Computed values

- AgSbI6 (P-31c): r2SCAN+rVV10 net magnetic moment 0.00 μB/atom
- Li2Mn2(SO4)3 (Cm): r2SCAN+U net magnetic moment 0.00 μB/atom